At the r²SCAN+rVV10 level, Mn2GaAl2Ge (P4mm) shows a calculated band gap E_g of 0.00 eV.
At the DFT (r2SCAN) level, Li2I3 (R-3c) (remark: doubtful: it includes the strain energy of another functional's geometry) shows a heat of formation of -1.08 eV/atom.
At the DFT (PBE) level, Lu3Ho2Ni2In4 (Pbam) shows a cell length a of 7.869 angstrom, a b of 17.66 angstrom and a lattice parameter c of 3.588 angstrom.
According to DFT (PBE), Sr2HfTiO6 (P4/mmm) (at 10 GPa) has an electron effective mass m* of 0.63 mₑ.
According to DFT (r2SCAN), ordered NbAs0.25P0.75 (Pmm2) has an average volume per atom of 16.3 Å^3/atom.
According to SCAN, ZrSiO4 (zirconium orthosilicate) (Cmmm) (pressurized to 6 GPa) has an orientationally averaged effective hole mass (harmonic average) of 1.682 mₑ.
At the DFT (PBE) level, SnGeS4 (P-421m) shows a heat of formation of -0.03 eV/atom.
At the PBE+U level, K2AgFeF6 (Fm-3m) (+1% [111] uniaxial strain) (remark: not the ground state; doubtful) shows an orientationally averaged effective hole mass (harmonic average) of 1.713 mₑ.